Computed values

Within DFT (r2SCAN), TaNbRuCu [P2/m, monoclinic] is found to have a lattice constant a of 4.608 Å, a lattice constant b of 2.997 Å, a lattice constant c of 4.612 Å, a density of 11.88 g/cm³, a mean distance to the nearest neighbour of 2.748 Å and a β of the conventional cell of 105.8 °. Ba₃SrBr₄I₄ [I4mm, tetragonal] was studied in TASK, where its hole mass (harmonic mean over directions) equals 1.147 m_e. YSeI [Pmmn, orthorhombic] (-3% biaxial strain in (001), no Poisson relaxation) was studied in MACE-MPA-0+D3(BJ) (machine-learned potential), where its energy relative to the unstrained cell equals 17.41 meV/atom and its mean in-plane stress, positive in tension equals -2.900 GPa. Within r2SCAN+rVV10, SnPb4Se4Te [R3m] is found to have a lowest optical phonon at the zone centre (negative if imaginary) of 31.76 cm⁻¹.